According to DD-PBE0 on r2SCAN+rVV10 geometries, Al-doped rutile TiO₂ with 2 Al replacing Ti and 1 O vacancy per 16 formula units (lowest-energy configuration found, (101) film under +1% biaxial strain, space group P1) (remark: not checked against measurements; the rutile cell can't hold a distortion that may lower it; for one orientation of the dopants) has a calculated bandgap energy of 3.34 eV.
At the ωB97X-D3(BJ) level, gaseous CrO2⁻ (quartet, anion of: chromium dioxide) shows a vibrational zero-point energy of 0.130 eV.
At the rev-vdW-DF2 level, the surface reaction H₂O* + F* → HF* + OH* on the Si-terminated (112) surface of tetragonal WSi₂ (remark: not checked against measurements) shows a ΔE of reaction with adsorbates at infinite separation of 0.56 eV.
According to transition-state theory on rev-vdW-DF2 with r2SCAN+rVV10's prefactor, a single Nb adatom on clean TiN(100) (remark: the same calculation in r2SCAN+rVV10 missed its lab check on barriers; the program warned about an electronic state) has a hop frequency per pathway in the easiest direction at 25 °C of 4.1e+07 s⁻¹, a hop frequency per pathway in the easiest direction at 100 °C of 3.7e+08 s⁻¹, a hop frequency per pathway in the easiest direction at 250 °C of 4.4e+09 s⁻¹ and a hop frequency per pathway in the easiest direction at 400 °C of 1.7e+10 s⁻¹.
At the ωB97M-V/SMD//B3LYP-D4 with no outer waters and a literature proton hydration energy level, the cathodic half-reaction converting [VOCl₂(H₂O)₃]⁺ to neutral [VOCl₂(H₂O)₃] in aqueous media (remark: this method missed its lab check; the method's mean absolute error on like measurements is 0.49 V) shows a standard electrode potential vs SHE of 2.33 V.
According to r2SCAN with semicore states, a Zn atom (bonded to 4 O at 1.93 to 2.05 Å) (the higher in coupling of 2 such) in In-Ga-Zn oxide (amorphous, 1:1:2 metal atomic ratio) (quenched sample no. 5, free of defects) (remark: such values missed their lab check; a learned potential made the glass) has a ⁶⁷Zn quadrupole coupling constant (C_Q) of 28.4 MHz.
At the scalar-relativistic PBE0 level, an isolated system of one neutral chromium atom and one neutral palladium atom (lowest state found, E(AB) − E(A) − E(B)) (remark: not checked against measurements) shows a potential energy of interaction with the atoms 1.2 Å apart of 43.99 eV, a potential energy of interaction with the atoms 1.3 Å apart of 27.29 eV, a potential energy of interaction with the atoms 1.4 Å apart of 17.21 eV, a potential energy of interaction with the atoms 1.5 Å apart of 10.40 eV, a potential energy of interaction with the atoms 1.6 Å apart of 5.873 eV and a potential energy of interaction with the atoms 1.8 Å apart of 1.246 eV.
According to ωB97M-V//ωB97X-D3(BJ), gaseous Ga(C5Me5)Me2 (name: dimethyl(pentamethylcyclopentadienyl)gallium) has a contribution of carbon 2p atomic orbitals to the molecular orbital that loses an electron on vertical ionization of 84 %, a contribution of hydrogen 1s atomic orbitals to the molecular orbital that loses an electron on vertical ionization of 9 % and a r_rms of the orbital vacated on vertical ionisation of 2.1 Å.
At the ωB97M-V//ωB97X-D3(BJ) level, an intermediate of the gas-phase ligand exchange Cu(iPr-amd) + AlH(CH3)2 → CuH + Al(iPr-amd)(CH3)2 (singlet, with both the old and the new bonds; iPr-amd: N,N'-diisopropylacetamidinate) (remark: not checked against measurements) shows a H(298 K) − ΣH(free reactants, 298 K) of -261.7 kJ/mol.
At the PBE0-D3(BJ) on r2SCAN+rVV10 geometries level, one NH3 molecule in threefold-coordinated (sp²) amorphous BN (remark: not checked against measurements; the glass is a bond-switching model; for the intact gas, which may also react with the glass; in some cells a lower path may be missing, or the barrier is only a lower bound for its path, or one of the path's saddles is unconfirmed, so the barrier may be too low) shows an overall permeation barrier along the optimal minimum-energy path (MEP) through the glass, referenced to the isolated gas species (5-cell median) of 2.34 eV.
According to ωB97M-V//ωB97X-D3(BJ), the gas-phase dissociation GeMe3Cl → GeMe3 + Cl (remark: not checked against measurements) has a bond strength (BDE, 0 K) of 4.50 eV.
According to ωB97M-V/SMD//B3LYP-D4 with no outer waters, the monocation [CuO(H₂O)₄]⁺ in water solution (square pyramidal, triplet) has a HOMO level of -10.120 eV, a LUMO energy level (E_LUMO, potentially a diffuse state) of -0.915 eV, a solvation energy from a continuum solvent model of -357.7 kJ/mol and an electric dipole moment μ (centre-of-mass origin) of 7.98 D.
According to LC-ωPBE-D3(BJ)/SMD//B3LYP-D4, the oxidation of the Ge–H bond in the germanium cluster model Ge(GeH₃)₂(OH)-H by HO₂⁻ in water (microsolvated by 3 additional waters, 1 mol/L etchant, concerted oxidation) (remark: this method missed its lab check) has a G_rel of the reactant complex (RC) at 25 °C, with the infinitely separated reactants set to zero of 12.3 kJ/mol, a ΔG(separated reactants → TS) at 25 °C with Ge–O/H–O forming, Ge–H/O–O breaking and 2 H transferring of 152.5 kJ/mol and a Gibbs free energy of the product complex relative to the separated reactants at 25 °C of -362.6 kJ/mol.
At the DFT-r2SCAN level, an O atom (bonded to 4 In; 2.63 Å from the defect) at interstitial H (charge -1; as H on metal; nearest metals In at 1.9 Å, In at 2.0 Å, In at 2.7 Å, In at 2.9 Å and In at 3.4 Å) in a-InZnO (In:Zn = 5:1) (remark: such values missed their lab check; a learned potential made the glass; usually not the lowest form at this charge; includes a lasting rearrangement of the glass) shows a ¹⁷O C_Q of 2.88 MHz and a η (EFG) of 0.84.
According to RPBE//rev-vdW-DF2, adsorbed Al(CH₃)₃ on Al-terminated RuAl(100) (remark: the same calculation in rev-vdW-DF2 missed its lab check) has an adsorption energy E_ads (negative = bound) of -0.55 eV and a formation energy with Al(s), CH₄(g) and H₂(g) as reference states of 1.56 eV.
At the rev-vdW-DF2//r2SCAN+rVV10 level, the etch step *In + *OH + HF(g) → *In-F + H2O(g) (HF turning OH into H2O, with its F going to In; once the site has reacted with 1 HF) on bare a-InGaZnO₄ slab (1.16 nm^2 surface supercell) (remark: not checked against measurements; one patch of a glass that a learned potential made) shows a ΔE_ads before reaction (negative if bound) of -0.40 eV, an E_rxn, isolated reactants to isolated products of -0.02 eV, a final-state energy before desorption, relative to the separated reactants of -0.34 eV and a reaction energy of the product desorption step of 0.33 eV.
At the rev-vdW-DF2 level, Si₃H₈ on Si-terminated tetragonal MoSi₂(112) with 16.9 preadsorbed Si atoms/nm² (cell cross-section 1.24 nm^2) (remark: this method missed its lab check on clean surfaces; the surface itself rearranges; the layer rearranges into a lower form than its reference; the layer has a lower arrangement that the search missed) shows an adsorption energy E_ads (negative = bound) of -0.64 eV and an adsorption energy penalty vs. the clean surface (positive = weaker binding) of -0.10 eV.
According to B3LYP-D4/C-PCM with no outer waters, the triply charged cation [ZrF(H₂O)₇]³⁺ in water (spin singlet, dodecahedral coordination) has a length of the Zr–F bond of 1.950 Å, a shortest Zr–O(water) distance of 2.218 Å and a Zr–H2O bond length (max) of 2.319 Å.
At the scalar-relativistic MP2 level, an isolated pair of neutral Br and In atoms (lowest electronic state found, classical scattering by the repulsive part of the potential, by centre-of-mass energy) (remark: not checked against measurements) shows a diffusion cross section at 100 eV of 4.83 Å², a diffusion cross section at 300 eV of 3.07 Å², a diffusion cross section at 1000 eV of 1.73 Å² and a diffusion cross section at 3000 eV of 0.902 Å².
According to RPBE//rev-vdW-DF2, Cl adlayer on the mixed Al/Rh-terminated RhAl(110) surface (cell cross-section 1.01 nm^2) (remark: not checked against measurements) has a mean reaction energy per adsorbate for forming the adlayer from Cl₂(g), at 8.9 nm⁻² of -1.34 eV and a mean reaction energy per adsorbate for forming the adlayer from Cl₂(g), at 11.9 nm⁻² of -0.80 eV.
According to optB88-vdW//r2SCAN+rVV10, H2 adsorbed on a full inhibitor layer of methanesulfonic acid (bound by MeSO3H → CH3SO3* + ½ H2; 6.1 per nm²) on bare W(110) (1.48 nm² cell) (remark: r2SCAN+rVV10 missed its lab check on layers' densities and losses) has a molecular adsorption energy (negative if bound) of -0.10 eV.
According to r2SCAN+rVV10, sulfur-site fluorine in Ge₄Se₃S (P1̄) (ordered alloy) has a nearest-neighbour F–Ge distance, charge state +1 of 2.05 Å, a Δr(F) from the lattice site, q = +1 of 0.74 Å, a nearest-neighbour F–Ge distance, charge state -1 of 1.87 Å and a Δr(F) from the lattice site, q = -1 of 0.72 Å.
According to DFT-r2SCAN, copper-site ruthenium in theta-Al₂Cu (remark: not checked against measurements) has a lowest eigenvalue of the elastic dipole tensor (positive for lattice expansion) of 2.1 eV, an intermediate eigenvalue of the elastic dipole tensor (positive for lattice expansion) of 2.9 eV and a highest principal component of the elastic dipole tensor, P_max (positive for expansion of the host) of 2.9 eV.
At the optB88-vdW//rev-vdW-DF2 level, the reaction RhCl(PF3)2* + Si* → Rh(PF3)2* + SiCl* on Si-terminated MnP-type RhSi(011) (axes b < a < c) (remark: this method puts whole depositions too far uphill) shows a ΔE of reaction with adsorbates at infinite separation of -0.19 eV.
According to ωB97M(2)//PBE0-D3(BJ), the gas-phase reaction Mo(NtBu)2H(StBu) → Mo(NtBu)2 + tBuSH (remark: not checked against measurements; the saddle lies below the separated products; the products need a change of spin) has a ΔH^‡(298 K), single step of 200.6 kJ/mol.
According to harmonic transition-state theory on rev-vdW-DF2, the reaction HCN* → CN* + H* on Si-terminated IrSi(011) (axes b < a < c) (remark: this method missed its lab check on barriers) has a log10 of the forward rate constant in s⁻¹ at 200 °C of 3.7, a log10 of the forward rate constant in s⁻¹ at 300 °C of 5.4, a log10 of the forward rate constant in s⁻¹ at 400 °C of 6.6, a log10 k_b (s⁻¹ per site, unit coverages) at 300 °C of 4.9 and a log10 of the reactive uptake coefficient per gas-surface collision at T = 300 °C of -0.8.
According to optB88-vdW//rev-vdW-DF2, the reaction SiCl3N(CH3)2* → N(CH3)2* + SiCl3* on Si-terminated TaSi2(10-12) (remark: the same calculation in rev-vdW-DF2 missed its lab check) has a transition-state energy relative to the adsorbed reactant of 1.26 eV and an apparent activation barrier, referenced to the gas-phase reactant of 0.41 eV.
According to RPBE + dilute-defect thermodynamics, a missing aluminum atom in AlNi (Pm3̄m) (remark: not checked against measurements) has an effective defect formation energy in the stoichiometric compound at low temperature of 1.55 eV.
At the CCSD(T)//ωB97X-D3(BJ) level, the gas-phase reaction e + P(NH₂) → P⁺ + NH₂ + 2e (remark: not checked against measurements; a ground state's spin is unsure) shows an E_th (thermochemical, 0 K) of 13.48 eV.
At the r2SCAN+rVV10 level, a short-circuited Pt(111)/wurtzite AlN(0001)/Pt(111) capacitor (10 cation layers thick, fcc Pt strained to match the film, abrupt interfaces, single domain) (remark: the same calculation in HSE06 missed its lab check; an electrode reconstructed) shows an electron Schottky barrier height with polarization pointing away from the interface of 3.48 eV, a φ_Bn at the interface where P points from the film into the electrode of 3.51 eV, a hole barrier height for polarization directed away from the interface of 1.46 eV and a hole injection barrier at the electrode to which the polarization points of 1.42 eV.
At the transition-state theory on rev-vdW-DF2//r2SCAN+rVV10 level, the reaction N-H* + Mo(MeCp)(CO)2(NO) → N-Mo(CO)2(NO)* + MeCpH (Mo(MeCp)(CO)2(NO) = dicarbonyl(methylcyclopentadienyl)(nitrosyl)molybdenum) at a full inhibitor layer of acetic acid (bound by AcOH + NH2* → C2H3O2* + NH3; 4.3 per nm²), less one molecule per cell, on amorphous Si₃N₄ film surface with NH₂ and NH site densities of 4.3 and 4.3 nm⁻², respectively (in-plane cell area 1.16 nm², pressure of the gas 10 Pa) (remark: not checked against measurements; its edge-sharing tetrahedra may be unusually reactive; one patch of a glass that a learned potential made; the slab has a lower form; with estimated vibrations) shows a log k (base 10, k in s⁻¹) for the surface reaction from the adsorbed state at 250 °C of -10.3.
At the r2SCAN+rVV10 level, the etch step *HfBr2 + HBr(g) → *HfBr2-Br + H (on 1 O) (HBr splitting its H-Br bond; once the site has reacted with 2 HBr) on clean m-HfO₂(001) (1.06 nm^2 surface supercell) (remark: not checked against measurements; other bonds change too; the product isn't quite the equation's; the surface is metastable, as it has a lower form) shows an energy of reaction, separated reactants to product of -1.42 eV.